r2SCAN+rVV10 predicts that orthorhombic BaZn₃ in Pmmn has an elongation of the Wulff shape of 1.06, a Wulff shape flatness of 1.06, a fraction of the Wulff shape covered by the predominant {hkl} family of 38 %, a weighted surface energy of the Wulff shape of 0.79 J m⁻², a nanoparticle formation energy (size 5 nm) of -0.064 eV atom⁻¹ and a sphericity (Wulff construction) of 0.95.

r2SCAN gives orthorhombic Mg₂Ru₅B₄ in Pbam an elongation of the Wulff shape of 1.14, a Wulff shape flatness of 1.13, a fraction of the Wulff shape covered by the predominant {hkl} family of 24 %, a weighted surface energy of the Wulff shape of 2.447 J m⁻², a nanoparticle formation energy (size 5 nm) of -0.169 eV atom⁻¹ and a sphericity (Wulff construction) of 0.95.